delafossite silver aluminate (R-3m, No. 166), (11-20) face, film 4.4 angstroms in thickness | HSE06@PBE | conduction band minimum below the vacuum level 3.61 eV
Li4CdP2 (R-3m, No. 166), (11-20) face, film 4.4 angstroms in thickness | BLYP | surface energy 0.40 J/m2
aluminum tantalate (AlTaO4) (C2/m, No. 12), (001) face, film 18.6 angstroms in thickness | PBE0@PBE | calculated Eg 6.47 eV
Nb2Mn, thin film exposing the (0001) face, thickness ≈ 11 Å, indexed as {111} in the underlying cubic cell | DFT (PBE) | work function Φ 3.43 eV
Hf3InN4 (Pm-3m, No. 221) | PET-OMAD-S (machine-learned potential) | mean atomic volume 11.8 Å³ per atom
TaPt3S2Se6 (Pm), Sb substituting for S (next to 2 Pt and 1 Ta), 1 in 6 | PBE+D3(BJ) (remark: doubtful) | substitution energy E_sub 0.87 eV
monoclinic HfO2 (P21/c), N substituting for O (4-fold site), 12.5% N | r2SCAN meta-GGA | length of lattice vector a 5.100 Å | cell length b 5.184 Å | lattice constant c 5.340 Å | mean distance between the dopant and its 4 nearest neighbours 2.253 Å | volume change per atom 2.132 %
PdAu2Cu5 (P4/mmm, No. 123) | DFT (PBE) | near-Fermi-level density of states (DOS, window half-width ≈ 0.4 eV) 0.293 states/eV per atom
BaSrF4 (Pmn21), (100) surface, 8.0 Å film | DFT (PBE) | surface energy 0.40 J/m2
Nb3CoNi7 (Cm, No. 8) | MACE-MPA-0 (machine-learned potential) | compression modulus 215 GPa
WMoGe2Si2 (P4mm, No. 99) | DFT (PBE) | lowest optical phonon frequency at Γ (imaginary shown as negative) 132.5 1/cm
arsenopyrite iron arsenic sulfide, (010) face, film 11.2 angstroms in thickness | DFT (PBEsol) (remark: doubtful) | conduction band minimum below the vacuum level 4.75 eV